{"compound": "ordered HgS0.5Te0.5", "space_group": "Pmc2_1, No. 26", "method": "r²SCAN", "average volume per atom [A^3/atom]": 30.6}
{"compound": "Ni6PtW", "space_group": "P4/mmm, No. 123", "method": "HSEsol", "average volume per atom [A^3/atom]": 11.3}